DFT results

[r2SCAN] Sc3RuRh2 in P4/mmm: EFG Vzz (Ru) = 2.70 ×10²¹ V/m², η of the EFG at Ru = 0.00, Ru quadrupolar coupling constant CQ (absolute value) = 30.1 MHz, highest NQR transition frequency for Ru = 9.02 MHz, EFG Vzz (Rh) = -1.52 ×10²¹ V/m², η of the EFG at Rh = 0.00
[r2SCAN] Ba2HfF8 in Cm: density of states effective mass for electrons = 3.4 m0, effective density of states at the conduction band edge at room temperature = 1.6e+20 cm^-3, spacing of the two lowest CBs = 0.41 eV, effective mass of a hole (m*h) = 18 m0, effective hole mass for density of states calculations = 20 m0, valence-band effective DOS at room temperature = 2.3e+21 cm^-3
[r2SCAN+rVV10] Na3AlSe3 in P21/c: C11 = 42.3 GPa, C12 = 14.4 GPa, C13 = 19.5 GPa, C22 = 41.9 GPa, C23 = 19.6 GPa, C33 = 42.9 GPa
[r2SCAN+rVV10] RbH2TeCl8 in P-1: ΔEf = -0.93 eV per atom
[r2SCAN] Ti4Cu3Ga in R-3m: bulk modulus under hydrostatic loading = 130 GPa
[r2SCAN] Y4GaPS2 in P2/m: Y-4d N(EF) per eV per Y atom = 0.27, Ga-4s N(EF) per eV per Ga atom = 0.002, Ga-4p N(EF) per eV per Ga atom = 0.33, P-3p N(EF) per eV per P atom = 0.064, S-3p N(EF) per eV per S atom = 0.041
[r2SCAN] AgGa4Bi in C2/m: bismuth 6s occupation number per atom = 1.8, band center ε_6s − EF of occupied Bi states = -10.56 eV, bismuth 6p occupation number per atom = 3.0, band center ε_6p − EF of occupied Bi states = -2.80 eV
[r2SCAN] Sc5CuIn3 in P63/mcm: EFG Vzz (Cu) = -1.56 ×10²¹ V/m², η of the EFG at Cu = 0.00, Cu quadrupolar coupling constant CQ (absolute value) = 8.30 MHz, highest NQR transition frequency for Cu = 4.15 MHz, EFG Vzz (In) = -11.1 ×10²¹ V/m², η of the EFG at In = 0.91
[r2SCAN] SrRhPdGa2 in P4/nmm (remark: metallic, and in good metals electrons carry most of the heat): Pugh's ratio B/G = 5.25, longitudinal acoustic velocity = 4.05 km s⁻¹, shear wave velocity = 1.58 km s⁻¹, average acoustic velocity = 1.79 km s⁻¹, θD = 198 K, minimum lattice thermal conductivity = 0.56 W m-1 K-1
[r2SCAN] ScNi2In2 in P-3m1: scandium 3d occupation number per atom = 1.9, band center ε_3d − EF of occupied Sc states = -2.11 eV, nickel 3d occupation number per atom = 8.9, band center ε_3d − EF of occupied Ni states = -1.77 eV, indium 5s occupation number per atom = 1.1, band center ε_5s − EF of occupied In states = -6.18 eV
[r2SCAN+rVV10] UO(P2O7) in C2/m: energy above the convex hull = 9 meV/atom, cohesive energy per atom = 5.88 eV per atom, ρ = 4.72 g/cm³, ΔEf with SOC = -2.638 eV per atom
[r2SCAN] Ba3BiSn2O9 in P-3m1: bare Drude plasma energy = 2.21 eV, minimum principal-axis bare plasma energy ħω_p,min = 1.25 eV, lowest plasmon energy = 1.18 eV, onset of interband transitions = 2.28 eV, width Δ(ħω) of the transparency band above the plasmon = 1.10 eV, solar absorptance of an opaque sample = 79 %
[r2SCAN+U] Rb4CdPu3O12 in Im-3m: EFG Vzz (Rb) = 1.86 ×10²¹ V/m², η of the EFG at Rb = 0.18, Rb quadrupolar coupling constant CQ (absolute value) = 5.99 MHz, highest NQR transition frequency for Rb = 3.01 MHz, EFG Vzz (Cd) = 0.31 ×10²¹ V/m², η of the EFG at Cd = 0.73
[r2SCAN+rVV10] AgCuI2 in Pmn21: hole effective mass along the a axis = 0.65 m0, hole effective mass along [001] = 1.0 m0, b-axis hole effective mass = 1.8 m0
[r2SCAN] Hf4GaC2S in P-6m2: ΔEf = -1.17 eV per atom
[r2SCAN+rVV10] tin(II) sulfate in P-1: energy above the convex hull = 63 meV/atom, cohesive energy per atom = 4.50 eV per atom, ρ = 4.16 g/cm³, ΔEf with SOC = -1.501 eV per atom; vs experiment: SnSO4 (Pnma): density 4.15 g/cm³, formation enthalpy -887 kJ/mol (298.15 K)
[r2SCAN] Sr8Rh5 in Pm-3m: C11 = 78.4 GPa, C12 = 17.5 GPa, C44 = 7.8 GPa
[r2SCAN] Ba3In2Ge3 in Cmcm: germanium 4s occupation number per atom = 1.6, band center ε_4s − EF of occupied Ge states = -7.99 eV, germanium 4p occupation number per atom = 3.5, band center ε_4p − EF of occupied Ge states = -2.02 eV
[r2SCAN+U+rVV10] Sn2MoF8 in P-1: average Bader charge of Sn = 1.66 e, average Bader charge of Mo = 2.64 e, average Bader charge of F = -0.74 e
[HSE06] C18H14N2 in P21: computed Eg = 3.14 eV
[HSE06] C16H20Gd2O20S2 in P-1: computed Eg = 4.74 eV
[r2SCAN] BaSrSn4 in F-43m: average atomic basin volume of barium from Bader analysis = 29.7 Å³, average atomic basin volume of strontium from Bader analysis = 22.9 Å³, average atomic basin volume of tin from Bader analysis = 34.6 Å³
[r2SCAN] Ta2NbRh9 in P4/mmm: ΔEf = -0.62 eV per atom
[r2SCAN] Ni12PtSb3 in P4/mmm: average atomic basin volume of nickel from Bader analysis = 11.1 Å³, average atomic basin volume of platinum from Bader analysis = 16.8 Å³, average atomic basin volume of antimony from Bader analysis = 16.2 Å³